Simulation summary

* rutile SnO2 (P42/mnm), Sb on Sn's site next to Zn on Sn's site, charge 0, spin 1/2, about Cs symmetry, nucleus: Sn with 6 O at 2.02 to 2.10 Å, 4.8 Å from the atom with the most spin, mean of 2 alike: HSE06 (remark: the isotropic part lacks core polarization) isotropic ¹¹⁹Sn hyperfine coupling a 12.6 MHz, axial ¹¹⁹Sn hyperfine coupling b (A∥ = a + 2b) -0.86 MHz